Simulation summary

At the r2SCAN+rVV10 level, an F atom (bonded to 3 Ru of the surface; one of 2 alike) of reacted NF3 (split into N (on Ru) and 3 × F (on Ru)) on bare Ru(0001) (coverage 0.99 per nm²) (remark: other products may be lower) shows a closest F–Ru contact distance to the surface of 2.18 Å, a length of the longest bond from fluorine to surface ruthenium of 2.30 Å and a perpendicular height above the outermost heavy atom of the adsorbate-free substrate of 1.6 Å.